When NaLiS2 (P-6m2) is calculated with HSE03 (remark: doubtful: it includes the strain energy of another functional's geometry), the energy relative to the P3m1 order with 50% unlike pairs is 0.182 meV/atom.